PBEsol+DMFT run on Na2ScRuO6 (I4/mmm) finished: calculated band gap = 0.00 eV
hybrid DFT (HSE06) run on RuIrCu2Al2 (Fmm2) finished: V/N = 13.5 A^3/atom
HSEsol run on tetragonal OCl2 (#141), external pressure of 1 GPa finished: calculated band gap = 2.96 eV
r2SCAN+rVV10 run on monoclinic C2H8ZnN2O4Te2 (#14), external pressure of 8 GPa finished: V/N = 10.5 A^3/atom
r2SCAN+rVV10 run on monoclinic germanium dioxide (#12) finished: formation energy = -1.71 eV/atom; vs experimental value: GeO2 (hexagonal, P3121): formation enthalpy = -132.58 kcal/mol (298 K, fluorine bomb calorimetry)
M05 run on PbZn3SSe3 (P3m1) finished: calculated smallest valence-to-conduction band gap at the same k-point = 2.953 eV
DFT (r2SCAN) run on orthorhombic FePd2PtNi4 (#47) finished: bulk modulus K = 206 GPa
DFT (r2SCAN) run on CoPdNi3 (Imm2) finished: electronic density of states near the Fermi level (within about 0.2 eV) = 1.042 states/eV per atom, degree of spin polarisation around EF = -73.45 %, maximum site-projected spin moment = 2.023 Bohr magnetons
hybrid DFT (HSE06) run on double perovskite strontium aluminum tantalate finished: V/N = 11.8 A^3/atom
DFT (r2SCAN) run on rhombohedral Mo5Al2C2N (#166) finished: V/N = 12.7 A^3/atom
r2SCAN+D3(BJ) run on C28H22O2S4 (P21/c), at 2 GPa finished: conduction-band effective mass = 1.85 mₑ
DD-RSH-CAM run on tetragonal CdBe2HgSe4 (#121) finished: calculated smallest valence-to-conduction band gap at the same k-point = 2.175 eV
optB88-vdW run on rhombohedral tantalum diselenide (#166), (0001) in-plane biaxial strain of -0.8% finished: electronic density of states near the Fermi level (within about 0.2 eV) = 0.549 states/eV per atom, average electron speed at the Fermi level = 4.917 10⁵ m/s
DFT (PBEsol) run on CdN4H8Cl2 (C2/m) finished: optical absorption threshold at 10 per micron = 5.102 eV, reflectivity at 589 nm = 9.253 %, refractive index at 589 nm = 1.874, 589 nm extinction coefficient = 0.000, refractive index at 193 nm = 2.246, 193 nm extinction coefficient = 0.727
MACE-MPA-0 (machine-learned potential) run on trigonal Rh5Pd (#164) finished: formation energy = 0.02 eV/atom
PET-OMat-S (machine-learned potential) run on monoclinic Mn3CoPtNi5 (#6) finished: minimum optical phonon frequency ω_min at the Γ point (imaginary modes negative) = 86.18 1/cm